Calculated properties

| crystal | case | functional | remark | result |
|---|---|---|---|---|
| aqueous cleavage of the Si-H bond of Si(AsH2)(SiH3)(OH)-H (a cluster model of silicon with arsenic) by OH⁻ | 1 M etchant, 3 more waters treated explicitly, associative channel | ωB97M-V/C-PCM//B3LYP-D4 | this method missed its lab check | activation free energy at 25 °C (largest rise from the reactants or any earlier minimum) 49.3 kJ/mol; log10(k_Eyring/s⁻¹) per bond at 25 °C with 1 mol/L etchant 4.2 |
| Si–N scission of a water-solvated silicon nitride cluster (Si(NHSiH3)3-NH2) by H3PO4 in combination with the H3O⁺ cation | 3 extra explicit H2O, [preassociated etchant] = 1 M, associative mechanism | r²SCAN-D4/SMD//B3LYP-D4 | this method missed its lab check; ωB97M-V's Si-N barriers are far below those from measured etch rates | activation free energy at 25 °C (largest rise from the reactants or any earlier minimum) 17.3 kJ/mol; base-10 logarithm of the per-bond Eyring rate in s⁻¹ at 25 °C and a pre-associated etchant concentration of 1 mol L⁻¹ 9.8 |
| H2O2-induced oxidation in water of the Ge–Si linkage in a Ge(SiH3)(OH)2–SiH3 cluster representing SiGe | stepwise oxidation mechanism, 2 additional explicit waters, etchant concentration 1 mol/L | LC-ωPBE-D3(BJ)/SMD//B3LYP-D4 | this method missed its lab check; ωB97M-V's barriers for Ge and SiGe are far above those from measured etch rates | activation free energy at 25 °C (largest rise from the reactants or any earlier minimum) 116.8 kJ/mol; log10(k_Eyring/s⁻¹) per bond at 25 °C with 1 mol/L etchant -7.7 |
| rupture of the B–O linkage in [B(OH)3-OSiH3]⁻, a molecular cluster model of borosilicate glass, on reaction with OH⁻ under aqueous conditions | dissociative mechanism, 3 additional explicit waters, etchant concentration 1 mol/L | PBE0-D3(BJ)/SMD//B3LYP-D4 | this method missed its lab check; continuum solvation is poor at so high a charge | activation free energy at 25 °C (largest rise from the reactants or any earlier minimum) 55.7 kJ/mol; log10(k_Eyring/s⁻¹) per bond at 25 °C with 1 mol/L etchant 3.0 |
| Si–N bond cleavage in Si(NH2)2F-NH2 (silicon nitride cluster model) via acid hydrolysis with aqueous H3O⁺ | plus 3 explicit H2O, etchant conc. 1 M, proceeding associatively on a path other than the lowest found | ωB97M-V/C-PCM//B3LYP-D4 | this method missed its lab check; ωB97M-V's Si-N barriers are far below those from measured etch rates | activation free energy at 25 °C (largest rise from the reactants or any earlier minimum) 48.1 kJ/mol |
| aqueous cleavage of the Si-Si bond of Si(OH)-Si at a corner of a ten-atom cage cut from silicon and capped with H, as on a (111) face (a cluster model of silicon) by water | +3 explicit H2O, pure H2O, direct, no adduct, not the lowest path found | LC-ωPBE-D3(BJ)/SMD//B3LYP-D4 | this method missed its lab check | activation free energy at 25 °C (largest rise from the reactants or any earlier minimum) 122.5 kJ/mol |
| acid hydrolysis of the Si–O bond in Si(OH)3-OPO(OH)2 (a cluster model of phosphosilicate glass) by H3O⁺ in aqueous solution | 1 M etchant, 3 more waters treated explicitly, associative channel | DLPNO-CCSD(T)/CBS//B3LYP-D4 plus ωB97M-V/SMD solvation | this method missed its lab check; probably too high, as the hydronium must stay beside the bond | activation free energy at 25 °C (largest rise from the reactants or any earlier minimum) 65.2 kJ/mol; log10(k_Eyring/s⁻¹) per bond at 25 °C with 1 mol/L etchant 1.4 |
| the aqueous cleavage of the Si-N bond of Si(OSiH3)3-NHSiH3 (a cluster model of silicon oxynitride) by water | 3 further explicit waters, in pure water, an alternative to the lowest path found, associative path | LC-ωPBE-D3(BJ)/SMD//B3LYP-D4 | this method missed its lab check; ωB97M-V's Si-N barriers are far below those from measured etch rates | activation free energy at 25 °C (largest rise from the reactants or any earlier minimum) 83.4 kJ/mol |
| Si–O bond cleavage in Si(OSiH3)2(OH)-OSiH3 (SiO2 cluster model) by HF with H3PO4 in aqueous solution | 3 extra explicit H2O, [preassociated etchant] = 1 M, associative mechanism | LC-ωPBE-D3(BJ)/SMD//B3LYP-D4 | this method missed its lab check | activation free energy at 25 °C (largest rise from the reactants or any earlier minimum) 66.2 kJ/mol; base-10 logarithm of the per-bond Eyring rate in s⁻¹ at 25 °C and a pre-associated etchant concentration of 1 mol L⁻¹ 1.2 |
| Si-Sn bond oxidation in an aqueous medium with HO2⁻ as the oxidant (SiGeSn represented by a SiH3-SnH3 cluster) | stepwise oxidation mechanism, 3 additional explicit waters, etchant concentration 1 mol/L | LC-ωPBE-D3(BJ)/SMD//B3LYP-D4 | this method missed its lab check | activation free energy at 25 °C (largest rise from the reactants or any earlier minimum) 66.4 kJ/mol; log10(k_Eyring/s⁻¹) per bond at 25 °C with 1 mol/L etchant 1.2 |
| the aqueous cleavage of the Ge-O bond of Ge(OH)3-OGeH3 (a cluster model of GeO2) by HF with H3O⁺ | 3 further explicit waters, etchant at 1 mol/L, its parts already together, associative path | r²SCAN-D4/SMD//B3LYP-D4 | this method missed its lab check | activation free energy at 25 °C (largest rise from the reactants or any earlier minimum) 31.0 kJ/mol; base-10 logarithm of the per-bond Eyring rate in s⁻¹ at 25 °C and a pre-associated etchant concentration of 1 mol L⁻¹ 7.4 |
| HF2⁻ attack on a Si(OSiH3)2(OCH3)-OSiH3 cluster representing SiO2 with Si–O bond rupture in aqueous medium | 1 M etchant, 3 more waters treated explicitly, associative channel | ωB97M-V/C-PCM//B3LYP-D4 | this method missed its lab check | activation free energy at 25 °C (largest rise from the reactants or any earlier minimum) 63.3 kJ/mol; log10(k_Eyring/s⁻¹) per bond at 25 °C with 1 mol/L etchant 1.7 |
| the aqueous cleavage of the Si-N bond of SiF3-NHSiH3 (a cluster model of silicon nitride) by NH2O⁻ | 3 further explicit waters, etchant at 1 mol/L, associative path | r²SCAN-D4/SMD//B3LYP-D4 | this method missed its lab check; ωB97M-V's Si-N barriers are far below those from measured etch rates | activation free energy at 25 °C (largest rise from the reactants or any earlier minimum) 41.4 kJ/mol; log10(k_Eyring/s⁻¹) per bond at 25 °C with 1 mol/L etchant 5.5 |
| oxidation by H2O2 in water of the Si–Ge bond in SiGe under native oxide (modeled as a Si(OSiH3)2(GeH3)-GeH3 cluster) | stepwise oxidation mechanism, 3 additional explicit waters, etchant concentration 1 mol/L | ωB97M-V/C-PCM//B3LYP-D4 | this method missed its lab check; ωB97M-V's barriers for Ge and SiGe are far above those from measured etch rates | activation free energy at 25 °C (largest rise from the reactants or any earlier minimum) 111.3 kJ/mol; log10(k_Eyring/s⁻¹) per bond at 25 °C with 1 mol/L etchant -6.7 |
| aqueous oxidation of the Si-P bond of SiH2(OH)-PH2 (a cluster model of phosphorus-doped silicon) by H2O2 | stepwise oxidation mechanism, 3 additional explicit waters, etchant concentration 1 mol/L | ωB97M-V/SMD//B3LYP-D4 | this method missed its lab check; leaves out a competing branch in which the oxidant splits | activation free energy at 25 °C (largest rise from the reactants or any earlier minimum) 106.1 kJ/mol; log10(k_Eyring/s⁻¹) per bond at 25 °C with 1 mol/L etchant -5.8; log_10 of the per-bond second-order Eyring rate constant (M⁻¹ s⁻¹) at 25 °C in the dilute limit -5.8 |
| the aqueous oxidation of the Ge-Si bond of Ge(SiH3)(OH)2-SiH3 (a cluster model of SiGe) by HO2⁻ | 3 further explicit waters, etchant at 1 mol/L, a second alternative to the lowest path found, multistep oxidation | LC-ωPBE-D3(BJ)/SMD//B3LYP-D4 | this method missed its lab check; rough, as a constrained structure stands in for a saddle; ωB97M-V's barriers for Ge and SiGe are far above those from measured etch rates | activation free energy at 25 °C (largest rise from the reactants or any earlier minimum) 60.2 kJ/mol |